Calculated properties

1. low-density a-InGaZnO4 model with ρ = 5.53 g·cm⁻³, metal atom (of those within 4 Å) whose 1s level changes most at interstitial H (charge +1): r2SCAN ΔSCF (remark: not checked against measurements; a learned potential made the glass; without the cell's charged background, about 0.2 eV higher per unit of positive charge; some sites include a lasting rearrangement of the glass) site-averaged In 3d CLS in 5-fold oxygen coordination (7 sites, site BE minus mean In BE in the defect-free film) 0.38 eV, site-averaged In 3d CLS in 6-fold oxygen coordination (4 sites, site BE minus mean In BE in the defect-free film) -0.04 eV
2. HfO2 on the In-terminated InAs(001) surface, In atom (bonded to 1 H at 1.76 Å, 1 O at 2.24 Å and 2 As at 2.57 to 2.63 Å; 1.0 Å into the InAs from the interface) in a stack: PBEsol ΔSCF on HSE06 geometries (remark: atoms' shifts narrowly missed their lab check; one small model of the interface) In 3d binding energy shift relative to the average inside the InAs layer -0.09 eV, indium 3d binding energy shift excluding final-state effects, measured from the average line inside the InAs -0.31 eV, ΔBE(In 3d) from final-state screening (vs. InAs interior average) 0.22 eV